Calculated properties

compound, system, theory, remark, shortest Ni–Si bond length [angstrom], longest Ni-Si bond distance [angstrom], substrate–adsorbate bond distance d(Ni–S) [angstrom]
"bare NiSi(010), in the setting Pnma, whose b is the shortest axis", "surface Ni atom (bonded to 4 Si, and to S of the adsorbate; level with the adsorbate-free surface's top heavy atom) beside adsorbed atomic S, coverage 0.89 per nm²", r²SCAN+rVV10, "the thin slab distorts; the surface is metastable, as it has a lower form; a bond of the surface opens", 2.26, 2.29, 2.35